Computed values

compound  space group  case  method  remark  result
SeSn2Te  R-3m  -  LDA  without LO-TO splitting  highest zone-center phonon 132 cm⁻¹
Al8Cu3Pt  C222  -  EAM (force field)  -  volume 16 Å³ per atom
AuLiSnZn  F-43m  -  PET-OMat-S (machine-learned potential)  without LO-TO splitting  highest zone-center phonon 246 cm⁻¹
Hf2Se10TiZr2  R-3m  -  SevenNet-l3i5 (machine-learned potential)  doubtful: it relaxed to a cell whose proportions differ from the given one's by over 8%  lowest optical phonon at the zone centre (negative if imaginary) -32.95 cm⁻¹
Co2Ni3Si10  Immm  ε_[100] = +1.5%, uniaxial  SevenNet-l3i5 (machine-learned potential)  -  volume 13 Å³ per atom
Cs2InBiF6  Fm-3m  -  SCAN  -  hole mass (harmonic mean over directions) 0.278 m_e
ZrVCSi  R3m  -  PBEsol  -  magnetic moment 0.1 μB per atom
NiO10P2Pt2  P21/c  -  PBE+U  -  lattice constant a 7.185 Å; lattice constant b 7.745 Å; lattice constant c 7.291 Å; β of the conventional cell 118.9 °